First-principles data

## the reaction RuCp2* → Ru(cyclo[CCHCHCHCH])(Cp)* + H* on Ru(10-15) precovered with 8.9 O per nm², 1.69 nm² cell
r²SCAN+rVV10//rev-vdW-DF2 results
remark: the same calculation in rev-vdW-DF2 missed its lab check on clean surfaces' barriers; the layer has a lower arrangement that the search missed; the layer rearranges into a higher form than its reference, and a lower one may exist; the search may have missed a lower arrangement of the layer
transition-state level on the energy profile, with the gas-phase reactant as zero: -2.02 eV

## decomposition of surface-bound CH3OH to surface-bound CH2OH and H on Mo(110) with 3.6 coadsorbed PF3 per nm², slab area 1.12 × 10⁻¹⁴ cm² per cell
optB88-vdW//rev-vdW-DF2 results
remark: the same calculation in rev-vdW-DF2 missed its lab check on clean surfaces' barriers; any barrier to entering the layer is left out
transition-state level on the energy profile, with the gas-phase reactant as zero: -0.42 eV

## bond-breaking step CF3CHO* → CF3CO* + H* on nitrogen-precovered iridium (111), 3.9 N nm⁻², slab area 1.03 × 10⁻¹⁴ cm² per cell
RPBE//rev-vdW-DF2 results
remark: any barrier to entering the layer is left out
transition-state level on the energy profile, with the gas-phase reactant as zero: 0.48 eV

## the reaction Rh(C2H4)2(acac)* → Rh(C2H4)(acac)* + C2H4* on Rh(111) precovered with 10.2 O per nm², 1.57 nm² cell, acac: acetylacetonate
rev-vdW-DF2 results
remark: this method missed its lab check on clean surfaces' barriers; any barrier to entering the layer is left out
transition-state level on the energy profile, with the gas-phase reactant as zero: -0.42 eV

## reaction Cu(acac)2* → Cu(acac)* + acac* on Al-terminated θ-CuAl2(001) precovered with 1.1 acac per nm², 1.83 nm² cell, acac: acetylacetonate
optB88-vdW//rev-vdW-DF2 results
remark: the same calculation in rev-vdW-DF2 missed its lab check on clean surfaces' barriers; the saddle has no imaginary mode on a rigid slab
transition-state level on the energy profile, with the gas-phase reactant as zero: -5.16 eV